Simulation summary

compound & space group & system & functional & calculated bandgap energy [eV] & measured \\
\hline
Ga2Zn & C2/m & - & DFT-HSE06 & 0.00 & - \\
Ti6InSi & P-6m2 & - & HISS & 0.00 & - \\
Sr2BiInS5 & Cmc21 & - & SG4 & 1.44 & - \\
stannite-type Cu2ZnSiTe4 & - & -2.4% (100) biaxial strain & DFT-HSE06 & 1.04 & unstrained Cu2ZnSiTe4 (tetragonal, I-42m): band gap = 1.47 eV \\
Na2PtI6 & R-3 & +1.5% uniaxial strain along [11-20] & HSE06+D3(BJ) & 1.60 & - \\
ordered Cd0.25Zn0.75Se0.25Te0.75 & Amm2 & +1% biaxial strain in (010), no Poisson relaxation & M08-HX & 4.15 & - \\
CaAu2 & Imma & - & HISS & 0.00 & - \\
Sb2SSeTe & P21/m & - & GW (G0W0 from r²SCAN) & 0.41 & - \\
MgAgBr3 & R-3 & constrained to the MgAgCl3 lattice & DD-RSH-CAM & 5.21 & - \\
ordered Sn0.125Si0.875 & I-42m & -3% (001) biaxial strain & TASK & 0.44 & - \\
Cd3SbBrCl2 & Pm & - & DD-PBE0 & 1.74 & - \\
Rb2AuCuSe2 & C2/m & - & DFT-HSE06 & 2.38 & - \\
CaCd3 & Pm-3m & - & mTASK & 0.00 & - \\
Ir4Pt2NiRhAl4 & I4mm & - & DFT-r2SCAN & 0.00 & - \\
Ti4Ni4In2BiSb & I-4 & - & TASK & 0.57 & - \\
Mg2ZnN2 & I4/mmm & under 12 GPa pressure & DFT-r2SCAN & 0.45 & - \\